DFT results

Calculations on the gas-phase protolysis Ni(CH2CHCH2)Cp + CH3OH → Ni(CH2CHCH2)(CH3O) + CpH with CCSD(T)//ωB97X-D3(BJ) (remark: the same calculation in ωB97M-V missed its lab check on transition metals' reaction enthalpies; a large T1 diagnostic) yield a heat of reaction ΔH at 298 K of 150.8 kJ/mol.
With ωB97M(2)//PBE0-D3(BJ), we obtain for the gas-phase reaction SiH(NMe2)3 → SiH2(NMe2)2 + MeN=CH2 (remark: not checked against measurements) a heat of reaction at 298 K (ΔH, negative if exothermic) of 164.5 kJ/mol.